First-principles data

| Formula | Symmetry | Case | Functional | Energy relative to the unstrained structure [meV atom⁻¹] | Average in-plane stress (tensile positive) [GPa] |
|---|---|---|---|---|---|
| Mg6CdZnO8 | P2/m | +1.5% biaxial strain parallel to (010) | vdW-DF-C09 | 4.741 | 4.899 |